Simulation summary

| crystal | symmetry | method | result |
|---|---|---|---|
| ordered HfGe₁.₅Si₀.₅ | Pmma | DFT-r2SCAN | shear modulus 81 GPa; Young's modulus 200 GPa |
| tetragonal rutile tin(IV) oxide | - | r²SCAN, with a core hole | mean O 1s binding energy with a core hole 528.53 eV; range of the O 1s binding energies over the sites 0.00 eV |
| CuV₂O₆ (copper(II) metavanadate) | P1̄ | r²SCAN+U, with HSE06's ε∞ | highest vibration at Γ, with the longitudinal shift 1018 cm⁻¹; static birefringence 1.286 |
| CaLaFeMoO6 | P21 | r²SCAN+U | shear modulus 75 GPa; Young's modulus 197 GPa |